Q: What does PBEsol give for Sc3AlN4 (P-6m2)?
A: The V/N is 12.4 Å³/atom.

Task: estimate the PBE result for ordered In$_{0.25}$Ga$_{0.25}$Al$_{0.5}$N (Cm) ((001) in-plane biaxial strain of -2%).
Answer: V/N 12.0 Å³/atom

Q: What does rev-vdW-DF2 give for ordered W$_{0.5}$Mo$_{0.5}$SeTe (P$\bar{6}$m2) (-1% [11$\bar{2}$0] uniaxial strain)?
A: The V/N is 22.7 Å³/atom.

Q: What does LDA give for GeSi3O8 (P3m1)?
A: The V/N is 17.7 Å³/atom.